crystalline Ni3Re on amorphous ZrO2 with 7 O/nm² between them was studied in r²SCAN (remark: a learned potential made the glass), where its workfunction of the detached gate metal equals 6.151 eV and its W_sep (unrelaxed) equals 2.269 J m⁻².
Within r2SCAN+rVV10 with HSE06 band edges, the Cu3Au(111)/zinc oxide (10−10) interface is found to have an electron Schottky barrier of 0.35 eV.
gallium(100) grown on beryllium silicon nitride (010) was studied in r2SCAN+rVV10, where its shortest nearest-neighbor distance across the interface equals 1.98 Å and its interface dipole equals 0.44 eV.
the CuPd(110)/N-terminated molybdenum mononitride (11−20) interface was studied in r2SCAN+rVV10, where its work of separation equals 2.06 J m⁻², its adhesion work (no more than twice the surface energy of the metal) equals 2.06 J m⁻², its Young–Dupré contact angle equals 87 deg and its interlayer distance at the interface equals 1.00 Å.
Within r²SCAN, a crystalline Al3W gate on a-ZrO2, interfacial oxygen 4.5 nm⁻² (remark: a learned potential made the glass) is found to have a workfunction of the detached gate metal of 4.295 eV and a W_sep (unrelaxed) of 2.632 J m⁻².
the 2D heterostructure tin monosulfide/zirconium nitride iodide was studied in r2SCAN+rVV10 with HSE06 band edges (remark: this method failed a lab check: barrier for holes), where its VBM of ZrNI relative to SnS equals -0.341 eV.
a niobium diantimonide (20-1)/beryllium silicon nitride (100) stack was studied in r2SCAN+rVV10 with HSE06 band edges (remark: this method failed a lab check: a barrier's change between two metals on one substrate), where its electron Schottky barrier equals 3.43 eV and its hole Schottky barrier equals 3.08 eV.
the SiGe(110)/AlGaAs2(100) [zincblende (110)] interface, lattice match 3 was studied in r2SCAN+rVV10 with dielectric-dependent hybrid r2SCAN band edges (remark: this method missed its lab check), where its VBM of SiGe relative to AlGaAs2 equals 0.60 eV and its CBM of SiGe relative to AlGaAs2 equals -0.24 eV.
Within r2SCAN+rVV10 with HSE06 band edges, a Zr3O(10-11)/germanium selenide (001) stack (remark: this method failed a lab check: a barrier's change between two metals on one substrate) is found to have an electron Schottky barrier of 0.80 eV and a hole Schottky barrier of 0.53 eV.
the copper gallium sulfide (110)/copper aluminum disulfide (110) interface was studied in HSE, where its VBM of CuGaS2 relative to CuAlS2 equals 0.26 eV.
trinickel boride (010) grown on lithium niobite (0001) was studied in r2SCAN+rVV10, where its shortest nearest-neighbor distance across the interface equals 2.01 Å and its interface dipole equals 3.03 eV.
Within r2SCAN+rVV10 with HSE06 band edges, a cadmium(0001)/yttrium platinum antimonide (110) stack (remark: this method failed a lab check: a barrier's change between two metals on one substrate) is found to have an electron Schottky barrier of 0.72 eV and a hole Schottky barrier of -0.07 eV.